Calculated properties

optB88-vdW run on N2O3Zr3 (Cmcm) finished: average volume per atom = 14.6 Å³/atom
DFT-r2SCAN run on cubic BiLi3 (Fm-3m), under uniaxial strain of -1.5% in the [111] direction finished: average volume per atom = 18.7 Å³/atom
PET-OMAD-S (machine-learned potential) run on N2NbTa (Pm) finished: average volume per atom = 11.3 Å³/atom
PBE+D3(BJ) run on MoSe8W3 (Pmm2), +1.5% (010) biaxial strain finished: average volume per atom = 20.3 Å³/atom
DFT-r2SCAN run on GaIn2P3 (I-4m2) finished: average volume per atom = 23.8 Å³/atom
DFT-PBE run on InGaZnO4 (R3m), -0.8% biaxial strain in the (0001) plane finished: average volume per atom = 12.0 Å³/atom
PBE+D2 run on Al4TeSe2S (P3m1), -0.75% biaxial strain in the (0001) plane finished: average volume per atom = 24.9 Å³/atom
DFT-PBE run on Al6As3PSb2 (P3m1), +0.8% (10-10) biaxial strain finished: average volume per atom = 25.4 Å³/atom
MACE-MPA-0 (machine-learned potential) run on O10Si3Sn2 (C2) finished: average volume per atom = 26.5 Å³/atom
PET-OMat-S (machine-learned potential) run on MoO5W (I4mm) finished: average volume per atom = 18.7 Å³/atom
PBE+U run on TlMnGe2O6 (C2/c) finished: average volume per atom = 13.8 Å³/atom
PBE+U run on YCoO3 (Pnma) finished: average volume per atom = 10.5 Å³/atom
optB88-vdW run on TiHf2NbSe8 (Cmm2) finished: average volume per atom = 25.0 Å³/atom
DFT-PBEsol run on MnFeCo3Ni3 (P4mm), +1.5% biaxial strain in the (001) plane finished: average volume per atom = 10.7 Å³/atom
DFT-PBE run on Hf3O8Zr (P-43m) finished: average volume per atom = 11.1 Å³/atom
DFT-PBEsol run on NbW4 (Fmmm), under uniaxial strain of -2% in the [010] direction finished: average volume per atom = 15.9 Å³/atom